{"compound": "gallium zinc oxide (amorphous, 1 Ga per 2 Zn)", "system": "O atom (bonded to 1 Ga and 2 Zn; 3.19 Å from the defect) at an O vacancy holding two H (charge +2; as one H on metal and a hydroxyl; the missing O was bonded to 1 Ga and 3 Zn; nearest metals Ga at 1.7 Å, Zn at 2.3 Å, Zn at 2.8 Å, Zn at 3.0 Å and Zn at 3.4 Å)", "method": "r2SCAN", "remark": "not checked against measurements; a learned potential made the glass; without the cell's charged background, about 0.2 eV higher per unit of positive charge; with the core hole its sign may differ", "initial-state O 1s core-level shift (CLS) from the mean O binding energy in the defect-free film [eV]": -0.49, "defect-induced initial-state shift in the O 1s binding energy of the same atom [eV]": 0.13}
{"compound": "InF3(01-12)", "system": "reaction In* + 3 F* + 3 CH3SH(g) → In vacancy + In(SCH3)3(g) + 3 HF(g) at a top In atom (originally bonded to 6 F), 1.17 nm² cell", "method": "HSE06-D3(BJ)//r2SCAN+rVV10", "remark": "r2SCAN+rVV10 missed its lab check on which materials etch", "ΔE_overall per atom removed [eV]": 3.54}
{"compound": "Ti(0001) with 3.4 Br per nm² on its terrace", "system": "etch step *TiBr2 + *Br → TiBr3(g) (the Ti is an adatom, and takes Br from the terrace), 1.19 nm² cell", "method": "rev-vdW-DF2//r2SCAN+rVV10", "remark": "not checked against measurements; a higher saddle may lie on the way; its electronic state is in doubt; r2SCAN+rVV10's magnetism here may be an artefact", "activation energy [eV]": 0.09, "barrier for the reverse step, starting from the adsorbed products [eV]": 0.01}
{"compound": "hexagonal La2O3", "space_group": "P-3m1", "system": "Hf on La's site next to Hf on La's site, charge -1, spin 1/2, about C1 symmetry, nucleus: La with 7 O at 2.37 to 3.10 Å, with the most spin", "method": "HSE06", "remark": "this charge is never the stable one; the cell is far too small for this state", "atomic spin population (Voronoi partitioning) [electrons]": 0.136, "s-orbital spin population in the atom's PAW sphere [electrons]": 0.002, "PAW-sphere p spin population of the atom [electrons]": 0.005, "N_d↑ − N_d↓ in the atom's PAW sphere [electrons]": 0.053, "N_f↑ − N_f↓ in the atom's PAW sphere [electrons]": 0.013}
{"compound": "Si-H bond oxidation by aqueous HO₂⁻ (SiGe cluster model SiH(GeH₃)(OH)-H)", "system": "stepwise oxidative pathway, 1 M etchant, 3 added explicit waters", "method": "r2SCAN-D4/SMD//B3LYP-D4", "remark": "this method missed its lab check; the change with temperature is unreliable", "log10(k_Eyring/s⁻¹) per bond at 80 °C with 1 mol/L etchant": 7.2}
{"compound": "plasma-free ALD of Rh metal on Rh(111) with [RhCl(CO)₂]2 and CH₃CH₂OH", "system": "doses: 10 Pa for 2 s then 100 Pa for 10 s, with 5 s purges", "method": "a mean-field microkinetic model on r2SCAN+rVV10//rev-vdW-DF2 (worse than guessing on published processes)", "remark": "this model missed its lab check; the model has no sink for the precursor's carbon, so any that stays limits growth; the slab's lower magnetic state isn't used; unlimited, CVD-like growth from an endless supply of gas; growth may be false, as it's under a layer whose volatility is assumed", "net Rh gain per ALD cycle at a substrate temperature of 300 °C [atoms/nm²]": 0.33}
{"compound": "SnF₄(001) slab", "system": "reaction Sn(OCH3)2* + F* + CH3OH(g) → Sn(OCH3)3* + HF(g) at a top Sn atom (originally bonded to 6 F), surface unit cell of 1.65 nm²", "method": "rev-vdW-DF2//r2SCAN+rVV10", "remark": "not checked against measurements", "ΔE_rxn for the ligand-uptake step [eV]": 0.09}
{"compound": "alpha-Al₂O₃", "system": "F_O-Zr_Al associate, charge -1, spin 1/2, about C1 symmetry, nucleus: Zr with 5 O at 2.06 to 2.37 Å and 1 F at 2.11 Å, part of the defect and with the most spin", "method": "r2SCAN on HSE06 geometries", "atomic spin population (Voronoi partitioning) [electrons]": 0.567}
{"compound": "three-pulse ALD cycle of NiCp2 then HI then H₂ depositing Ni thermally on Ni(111)", "system": "doses: 10 Pa for 2 s then 100 Pa for 10 s then 100 Pa for 10 s, with 5 s purges", "method": "a mean-field microkinetic model on optB88-vdW//rev-vdW-DF2 (worse than guessing on published processes)", "remark": "this model missed its lab check; the model has no sink for the precursor's carbon, so any that stays limits growth; self-limited growth, with solid C favoured", "net Ni gain per ALD cycle at a substrate temperature of 200 °C [atoms/nm²]": 0.29}
{"compound": "F/Ge(100) at a coverage of 4.7 nm⁻² (substrate initially bare with p(2×2) buckled dimers)", "system": "recoil ejection of GeF from the surface, T = 0 K, supercell area 1.28 nm², outward normal recoil of the whole GeF species, with its Ge atom 1.64 Å deeper than the topmost atom and 3 Ge–Ge bonds to the surface", "method": "r2SCAN molecular dynamics", "remark": "this method missed its lab check on differences between elements' cohesive energies; a weaker kick sends it skimming sideways, and might free it in the end; the threshold for a recoil of one of its atoms alone could be quite different", "threshold recoil energy [eV]": 5.89, "ratio of threshold recoil energy to frozen-atom removal energy": 1.24}
{"compound": "amorphous Ga-Zn oxide (Ga:Zn = 1:1)", "system": "O atom (bonded to 1 Ga and 3 Zn; 3.18 Å from the defect) at an O vacancy holding one H (charge +1; as H on metal; the missing O was bonded to 3 Ga; nearest metals Ga at 1.9 Å, Ga at 2.4 Å, Ga at 2.8 Å, Zn at 2.9 Å and Zn at 3.4 Å)", "method": "r2SCAN", "remark": "such values missed their lab check; a learned potential made the glass", "¹⁷O C_Q [MHz]": 4.23, "electric-field-gradient (EFG) asymmetry η": 0.84}
{"compound": "initially bare wurtzite ZnO(101̄0) after substituting 2 Br for each of 1.5 O per nm²", "system": "removal of one surface atom as ZnBr2(g), surface unit cell of 1.34 nm²", "method": "HSE06//r2SCAN+rVV10", "remark": "not checked against measurements; a rebuilt layer, which a real surface needn't reach; an upper bound", "removal energy of the most easily removed site found, with surface species providing any ligands [eV]": 2.29}
{"compound": "Si(001)-2×1 with all other surface sites capped by H", "system": "band of the antisymmetric deformation of CH3 bonded to Si (2 modes per cell) at the reacting site after the step SiH3CH3(g) → SiH3* + CH3* (at the two atoms of one dimer (bare Si and bare Ge)), 2.4 nm² supercell", "method": "PBEsol", "remark": "not checked against measurements; the product may have lower forms; rough, from few k-points", "IR band intensity per simulation cell (sum over both field directions parallel to the surface) [km/mol]": 3.1}
{"compound": "(101) surface of α-cristobalite SiO₂ with a single-silanol density of 4.9 nm⁻²", "system": "surface O atom (bonded to H and Si, and to W of the adsorbate; 0.1 Å above the adsorbate-free surface's top heavy atom) beside the adsorbed product of the step W(CO)6 → W(CO)5* + CO, θ = 0.61 nm⁻²", "method": "r2SCAN+rVV10", "remark": "the product may have lower forms", "length of the O–H bond [angstrom]": 0.97, "length of the O–Si bond [angstrom]": 1.65, "length of the O-W bond to the adsorbed species [angstrom]": 2.31}
{"compound": "CaF₂", "space_group": "#225", "system": "point defect La_Ca, total magnetization (μB): 1 for q = 0, 0 for q = -1, metastable minimum for q = 0", "method": "DD-r2SCAN", "remark": "such values missed their lab check", "0 K emission peak width (FWHM) for capture of a VBM hole by the -1 charge state [eV]": 0.58}
{"compound": "the aqueous conversion of [Sc(C3H3O4)(H2O)5]²⁺ (pentagonal bipyramidal, singlet, ligand bound by 2 carboxyl O, protonated at carboxyl O) to [Sc(C3H3O4)(H2O)6]²⁺ (capped trigonal prismatic, singlet, ligand bound by 1 carboxyl O, protonated at carboxyl O)", "system": "balanced by liquid water; ligand, in any protonation state: malonate", "method": "r2SCAN-D4/SMD//B3LYP-D4 with no outer waters", "remark": "not checked against measurements", "Gibbs energy change under standard-state conditions at 25 °C [kJ mol⁻¹]": 12.1}
{"compound": "the reaction N2O* → N2* + O* on Mo(110) precovered with 2.7 CH2CHCH2 per nm²", "system": "1.12 nm² cell", "method": "optB88-vdW//rev-vdW-DF2", "remark": "the same calculation in rev-vdW-DF2 missed its lab check on clean surfaces' barriers; an adsorbed state may be short-lived; it may split as it lands", "forward barrier E_a,fwd, referenced to the adsorbed reactant [eV]": 0.00}
{"compound": "β-Si₃N₄(0001) with 6.0 NH₂/nm² and 6.0 NH/nm²", "system": "band of the scissor of NH2 bonded to Hf and Si (one mode per cell) at the reacting site before the step N-Hf(NH2)(NEtMe)2* + NH3 → N-Hf(NH2)2(NEtMe)* + HNEtMe (earlier: Hf(NEtMe)4 binds at N-H and loses NEtMe as HNEtMe, then NH3 replaces the grafted group's NEtMe with NH2, releasing HNEtMe), 1.5 nm² supercell", "method": "PBEsol", "remark": "not checked against measurements", "infrared band strength per cell for out-of-plane polarisation [km/mol]": 3.6}
{"compound": "single zinc atom on the (0001) face of cobalt", "system": "no reaction with the surface", "method": "RPBE", "remark": "the same calculation in r2SCAN+rVV10 missed its lab check", "E_b = E_slab + E_atom − E_slab+atom [eV]": 0.92}
{"compound": "gaseous TiH(N(CH3)2)2Cl", "method": "ωB97X-D3(BJ)", "electric dipole magnitude [D]": 3.95}
{"compound": "rutile TiO₂", "system": "point defect Ag_Ti, charge 0, spin 1/2, about D2h symmetry, nucleus: Ti with 6 O at 1.92 to 2.02 Å, 2.97 Å from the atom with the most spin, mean of 2 alike", "method": "HSE06", "remark": "hardly checked against measurements for such a metal; this charge is never the stable one", "⁴⁷Ti hyperfine matrix eigenvalue with the smallest absolute value [MHz]": 0.61, "principal value of A(⁴⁷Ti) with the second-largest magnitude [MHz]": 0.63, "largest-magnitude principal value of the ⁴⁷Ti hyperfine tensor [MHz]": 1.20, "a_iso^core(⁴⁷Ti) [MHz]": 0.44}
{"compound": "clean W(110)", "system": "Ti atom (bonded to 4 Cl, and to 4 W of the surface) of intact adsorbed TiCl4, θ = 0.88 nm⁻²", "method": "PBEsol ΔSCF on r2SCAN+rVV10 geometries", "remark": "not checked against measurements; at best metastable, as a reacted form is lower; less sure for a transition metal in a compound", "work-function-corrected Ti 2p3/2 binding energy shift vs. Ti with 4 bonded Cl neighbours in TiCl₄ vapour (Φ of the adsorbate-free surface added) [eV]": -5.24}
{"compound": "amorphous form of In₂O₃", "system": "In atom (neighbours O at 2.10, 2.10, 2.31, 2.32 and 2.48 Å; H at 1.85 Å; nearest metal In at 3.25 Å; 1.85 Å from the defect) at an O vacancy holding one H (charge +1; as H on metal; the missing O was bonded to 4 In; nearest metals In at 2.3 Å, In at 2.4 Å, In at 2.5 Å, In at 2.5 Å and In at 3.0 Å)", "method": "r2SCAN", "remark": "not checked against measurements; a learned potential made the glass; without the cell's charged background, about 0.2 eV higher per unit of positive charge; with the core hole its sign may differ", "initial-state In 1s core-level shift (CLS) from the mean In binding energy in the defect-free film [eV]": 0.26, "defect-induced initial-state shift in the In 1s binding energy of the same atom [eV]": -0.11}
{"compound": "Ia-3 phase of In₂O₃ with rhenium incorporated at 3.12% of its indium sites (9.5×10²⁰ dopants per cm³)", "system": "neutral dopant in a periodic supercell, site coordinated by 6 O, undoped r2SCAN lattice parameters, site symmetry -3, without SOC", "method": "HSE06 on r2SCAN geometries", "remark": "not checked against measurements", "calculated host E_g without dopants [eV]": 2.587}
{"compound": "Cu substituting for Si at the coincidence interface of Si-terminated NiSi2(111) with N-terminated TiN(111)", "system": "one solute atom per 0.88 nm², matched at 7:12 surface cells, rotated by 10.9°, TiN strained by -2.8% and -2.8%", "method": "r2SCAN", "remark": "not checked against measurements; an idealized interface, with no sites tried inside the TiN; the conductor would break within itself first; the fracture surfaces are metastable", "fracture-surface segregation energy of a substitutional solute relative to bulk NiSi₂, solute on the NiSi₂ side (negative if bound) [eV]": 0.18}
{"compound": "AlN", "system": "C_N-Hᵢ associate, charge +1, Cs symmetry, local vibrational mode: the 2nd highest of 2, a bend or wag of H across its bond to C", "method": "RPBE at r2SCAN's lattice", "remark": "may lie within the host's longitudinal optical band", "harmonic frequency [cm⁻¹]": 892}
{"compound": "reaction [Al(H₂O)₆]³⁺ + C₂H₄NO₂⁻ ⇌ [Al(C₂H₄NO₂)(H₂O)₄]²⁺ + 2 H₂O in aqueous solution", "system": "ligand, in any protonation state: glycinate", "method": "r2SCAN-D4/SMD//B3LYP-D4 with 12 explicit outer waters", "remark": "the same calculation in ωB97M-V/SMD missed its lab check; the method's mean absolute error on like measurements is 2.9 log units", "log K for binding at 25 °C": 7.5}
{"compound": "SiO₂/Si(001) (model 2)", "system": "Si dangling bond (backed by three Si, a model of the Pb1 centre) near the interface, 1.1 Å into the Si from interface 2, total charge 0, reaction: Si• + HF → Si-F + H", "method": "r2SCAN + harmonic transition-state theory", "remark": "one path at one site in one model; the released atom ends up bonded, not free; an end point may not be fully relaxed; only H's modes are counted; no tunnelling; not checked against measurements", "k_H/k_D for the forward reaction at 125 °C": 5.3, "k_H/k_D for the forward reaction at 400 °C": 2.8}
{"compound": "transition state for P diffusion into Al-terminated RuAl(100)", "system": "1.4 P·nm⁻², surface ⇄ 2.15–4.3 Å subsurface, most stable sites", "method": "rev-vdW-DF2", "remark": "the saddle leads to a state with a displaced host atom", "height of the phosphorus atom over the uppermost atoms of the pristine surface [angstrom]": -3.97, "nearest-neighbor P–Ru distance [angstrom]": 2.14, "nearest-neighbor P–Al distance [angstrom]": 2.14, "P Bader charge [e]": -0.81}
{"compound": "one additional Cl atom incorporated in an amorphous Ru₇₂B₂₈ matrix", "system": "single model, ground-state site, Ru neighbours (2.24, 2.27, 2.30, 2.39, 2.68 Å), ZPE not included", "method": "RPBE on rescaled r2SCAN geometries", "remark": "not checked against measurements; a most stable site has a host atom moved to another place, and a lower one may have been missed; a learned potential made the glass", "ΔE_sol per atom from Cl₂(g) at the lowest-energy site [eV]": 2.10}
{"compound": "Bi at the coincidence interface of Cu(111) with cubic (3C) SiC(111) terminated by Si", "system": "one impurity atom per 0.72 nm², near-coincidence match of 13:9 surface cells, in-plane rotation 13.9°, misfit accommodated by straining SiC -1.4% and -1.4%", "method": "r2SCAN", "remark": "not checked against measurements; an idealized interface, with no sites tried inside the SiC; the conductor would break within itself first", "free-surface segregation energy of a substitutional solute in copper, segregated to the Cu fracture surface (negative if bound) [eV]": -2.77}
{"compound": "diffusion of the Ni self-interstitial along the coincidence interface of NiAl(110) with N-terminated wurtzite AlN(000-1)", "system": "8:11 coincidence cell, rotation angle 12.4°, AlN strained by 3.7% and -2.7%", "method": "PBEsol", "remark": "the same calculation in r2SCAN missed its lab check; an idealized interface; a path might leave an antisite behind; may depend on the cell's width", "E_m along [001] [eV]": 2.05, "lowest activation energy for migration along the boundary minus that in the bulk [eV]": 1.25, "migration barrier in the easiest direction minus the bulk's, plus the segregation energy [eV]": -2.17}